Computed values

| Crystal | Symmetry | System | Theory | Remark | Result |
|---|---|---|---|---|---|
| TaNb3Ru4 | #65 | (010) surface, 12.0 Å thin film | RPBE | - | electron work function 3.8 eV |
| Zn2SnGeO6 | #146 | - | DFT-PBEsol | - | ΔHf -1.5 eV/atom |
| SrCuSb | #194 | (11-20) surface, 6.7 Å thin film | DFT-PBE | - | IP 3.8 eV |
| Li4SO | #123 | - | DFT-PBEsol | - | highest Γ-point phonon frequency of the simulation cell 652.0 1/cm |
| TaNbV2O10 | P4 | N substituting for O (site 4 of 4), 1 in 20 | DFT-PBE | doubtful | total magnetic moment per cell 1 μ_B; largest atomic spin magnetic moment 0.812 μ_B |
| PdAu | - | (110) film, about 10 Å thick ({100} on the underlying cubic axes), with Cu for the outermost Au | DFT-PBEsol | doubtful | electron work function 4.9 eV |
| TiRu2Al | #123 | Vac_Ru[0], 32 atoms/cell | DFT-PBEsol | - | average outward breathing displacement of the defect's nearest neighbours -0.025 Å; largest displacement of a host atom 0.039 Å |
| wurtzite BP | - | (11-20) surface, 8.0 Å thin film | DFT-PBEsol | - | CBM depth below vacuum 4.6 eV |